With MACE-MPA-0 (machine-learned potential), we obtain for GeBi₂Se₂Te₂ in Pmm2 an E_form of -0.2 eV/atom.